Computed values

## CuLaBaS<sub>3</sub> (Pnma), Pb substituting for Cu, 1/8 substitution
DFT-PBEsol results
substitutional energy: 2.8 eV

## Al<sub>6</sub>AsSb<sub>5</sub> (Cm), P substituting for Sb (site 4 of 5), 1/30 substitution
optPBE-vdW results
remark: doubtful: it includes the strain energy of another functional's geometry
substitutional energy: -0.7 eV

## NbCs<sub>2</sub>SeCl<sub>5</sub> (I4mm), Br substituting for Se, 1/4 substitution
DFT (LDA) results
remark: doubtful: it includes the strain energy of another functional's geometry
substitutional energy: -1.0 eV

## Pt<sub>5</sub>Sc<sub>2</sub>Ge (Pbam), Hf substituting for Sc, 1/8 substitution
DFT-r2SCAN results
substitutional energy: 0.7 eV

## TbGa6 (P4/nbm), Al substituting for Ga (5-fold site), 1 in 24
PET-OMat-S (machine-learned potential) results
substitutional energy: 0.2 eV

## Sb2Se2Te (R-3m), V substituting for Sb, 1 in 14
DFT-HSE06 results
remark: doubtful: it includes the strain energy of another functional's geometry
substitutional energy: -1.7 eV

## PtNi7Ge5Si3 (Pm), Mn substituting for Ni (site 2 of 7), 1 in 14
DFT-PBEsol results
substitutional energy: 0.6 eV

## PdCs<sub>2</sub>Sb<sub>2</sub> (C2/c), Ir substituting for Pd, 1/6 substitution
r2SCAN+D3(BJ)-ATM results
substitutional energy: 1.6 eV

## IrNbTa<sub>2</sub> (P4<sub>2</sub>/mmc), Ag substituting for Ir, 1/8 substitution
DFT-PBEsol results
substitutional energy: 2.7 eV

## ZrHfCN (P4mm), Sn substituting for Zr (next to 2 C and 4 N), 1/12 substitution
DFT-r2SCAN results
substitutional energy: 6.1 eV

## Mg5Sc6Al (Cmmm), Sn substituting for Mg (next to 6 Mg and 8 Sc), 1 in 15
DFT-PBEsol results
substitutional energy: -1.8 eV

## PdTiSi (Pnma), Mg substituting for Ti, 1/8 substitution
TPSS results
remark: doubtful: it includes the strain energy of another functional's geometry
substitutional energy: 1.4 eV

## Ta<sub>5</sub>TiC<sub>3</sub> (R3), Mo substituting for Ta (site 2 of 3), 1/20 substitution
r2SCAN+SOC results
substitutional energy: 0.7 eV

## ZnCd<sub>2</sub>SSe<sub>2</sub> (P3m1), Hg substituting for Zn, 1/4 substitution
SCAN+rVV10 results
remark: doubtful: it includes the strain energy of another functional's geometry
substitutional energy: 1.2 eV

## CaSeO<sub>4</sub> (Cmce), S substituting for O (site 1 of 3), 1/16 substitution
DFT-PBEsol results
substitutional energy: 2.7 eV

## SnPb<sub>4</sub>S<sub>3</sub>Se<sub>2</sub> (Imm2), Ge substituting for Pb (site 4 of 4), 1/12 substitution
DFT-HSE06 results
substitutional energy: 1.0 eV